We ran r²SCAN on r²SCAN+rVV10 geometries on a surface Al atom (bonded to 5 O, and to S of the adsorbate; level with the adsorbate-free surface's top heavy atom) beside reacted EtSH (split into C2H5S (on Al) and H (on O)) on pristine (1-102) facet of α-phase Al2O3 (surface coverage 0.82 nm⁻²) (remark: other products may be lower) and found that its Bader charge on Al in the ground state is 2.47 e and its Bader charge on Al in the core-hole state, including the charge of the hole is 2.74 e.